Simulation summary

Crystal, Symmetry, System, Theory, Remark, Result, measured
hexagonal intermetallic SrCuBi, P-6m2, "Te_Bi center, site fraction 1/8", r2SCAN, -, a-axis length 4.563 Å; c 4.632 Å; mean dopant–neighbour distance over the 3 closest atoms 2.632 Å; ΔV/V (per-atom volumes) -0.814 %, -
tetragonal La3Fe2B2N3 (1 0 0) surface, I4/mmm, 3.6 Å thin film, r2SCAN, -, γ_surf 1.35 J/m^2, -
monoclinic intermetallic Pt2Pd2Ni5 (1 0 0) surface, C2/m, 15.6 Å thin film, HSE06, -, calculated electronic band gap 0.00 eV, -
orthorhombic BaSrNiO4 (barium strontium nickel oxide), Cmcm, -, PBEsol, -, density of electronic states g(E) within roughly 0.4 eV on either side of the Fermi level 0.928 states/eV per atom; spin polarization near the Fermi level -20.59 %; maximum spin magnetic moment on a single atom 0.238 μB; energy relative to the composition-weighted average of Ba2NiO4 and Sr2NiO4 in their I4/mmm forms 10.29 meV atom⁻¹, -
rhombohedral intermetallic Ir2CuAl4 (10-11) surface, R-3m, 10.8 Å thin film, HISS+SOC, doubtful: it includes the strain energy of another functional's geometry, γ_surf 2.26 J/m^2, -
GdS2, P21/c, "(001) surface, 15.5 Å film", r2SCAN, -, EA 3.99 eV, -
orthorhombic Ta2MoVS8 (tantalum molybdenum vanadium sulfide), Pmm2, -, vdW-DF-C09, doubtful: it includes the strain energy of another functional's geometry, formation energy from the elements -1.33 eV per atom, -
trigonal ZrNbCGe (11-20) surface, P-3m1, 8.1 Å thin film, r2SCAN, -, γ_surf 2.18 J/m^2, -
rhombohedral Si3C, R3, "B_C center (site 3 of 3), site fraction 1/12", r2SCAN, -, a-axis length 5.971 Å; c 17.24 Å; average distance from the dopant atom to the nearest neighboring atom 1.729 Å; ΔV/V (per-atom volumes) 0.627 %, -
tetragonal intermetallic Pd5Ag4Zn, P4/mmm, "neutral V_Pd center (site 3 of 3), cell size N_atoms = 40", r2SCAN, -, mean outward relaxation of the nearest neighbours around the defect -0.040 Å; maximum atomic displacement in the host lattice 0.068 Å, -
tetragonal intermetallic WMo (1 0 0) surface, P4/nmm, 8.9 Å thin film, PBEsol, -, vacuum work function 4.81 eV, -
monoclinic InGa7P6Sb2, Pm, "Ge_Sb center (next to 3 Ga and 1 In), site fraction 1/4", PBEsol, -, calculated occupied-unoccupied gap 0.000 eV, -
orthorhombic Sr2PdO4 (strontium palladium oxide), Pbam, "(0 1 0) surface, 14.6 Å thin film", r2SCAN+D3(BJ)-ATM, -, calculated electronic band gap 0.89 eV, -
cubic Ru (1 1 0) surface, Fm-3m, 16.0 Å thin film, PBEsol, -, vacuum work function 4.47 eV, Ru (P63/mmc): work function = 4.5 eV
monoclinic Mo3Te2Se4, Cm, -, rev-vdW-DF2, -, formation energy from the elements -0.52 eV per atom, -
hexagonal CaC6 (calcium carbide), P63/mmc, -, SCAN+rVV10, -, density of electronic states g(E) within roughly 0.4 eV on either side of the Fermi level 0.204 states/eV per atom, -
Cs2TiBr5I, I4mm, "(100) surface, 3.8 Å film", r2SCAN, -, γ_surf 0.12 J/m^2, -
Sc2S2BrI, Pmm2, -, HSE06+D3, -, average volume per atom 28.3 A^3/atom, -
InGa7P6As2, Cm, "Al substituting for Ga (site 4 of 7), 7.14% Al", HSE06, -, a-axis length 25.83 Å; unit-cell parameter b 3.939 Å; c 6.831 Å; mean dopant–neighbour distance over the 4 closest atoms 2.390 Å; ΔV/V (per-atom volumes) -0.061 %, -
orthorhombic Fr2Ni3S4 (francium nickel sulfide), Fmmm, "(1 1 0) surface, 10.1 Å thin film", HSE06, -, maximum spin magnetic moment on a single atom 0.811 μB, -
Ti3WRu4, R-3m, -, r2SCAN, -, a-axis length 4.345 Å; c 21.31 Å; density 10.46 g/cm³; mean nearest-neighbour (NN) spacing 2.653 Å; shortest interatomic distance 2.647 Å, -
orthorhombic TmSeO3Cl (0 1 0) surface, Pnma, 6.9 Å thin film, r2SCAN, -, magnetic moment per atom 0.33 μ_B/atom, -
Sn2Si5C, Pm, -, N12, -, formation energy from the elements 0.34 eV per atom, -
orthorhombic GeSi2, Fmmm, "neutral V_Si center (site 3 of 3), 60-atom supercell, Si-rich conditions", PET-OMat-S (machine-learned potential), -, ΔEf 2.89 eV, -